Computed values

Formula	Functional	Remark	log10 k_b (s⁻¹ per site, unit coverages) at 300 °C
dissociation step *MoO₂(C₂H₄)I → *MoO₂I + *C₂H₄ on the (110) facet of Mo	harmonic transition-state theory on RPBE//rev-vdW-DF2	a bond is so stretched that an adsorbate may be little more than its pieces	3.1